Calculated properties

Within one-shot HSE06 on r2SCAN+rVV10 orbitals and geometries, a free-standing (011) film of 8 cation layers cut from polar orthorhombic (Pca21) Hf0.5Zr0.5O2 (polar axis c, Hf and Zr in alternate planes, with 1 × (O replaced by NH) on each face per 37 Å² cell) (remark: not checked against measurements; the bare film is only metastable; it may have no barrier to the lower form; sensitive to the arrangement of H; only metastable) is found to have a Δ(E_vac − E_VBM) relative to the bare film (bulk VBM, mean of the two faces) of -0.09 eV.
a slab model of the orthorhombic Pca21 HfO₂ (010) surface (free-standing, 6 cation layers) (polar axis ∥ c, double-sided H₂O adsorption at 3 per 26 Å² per face) was studied in r2SCAN+rVV10 (remark: not checked against measurements; the bare film is only metastable; some molecules are loosely bound and turn easily; sensitive to the arrangement of H), where its Δ(E_vac − E_VBM) relative to the bare film (bulk VBM, mean of the two faces) equals -1.41 eV.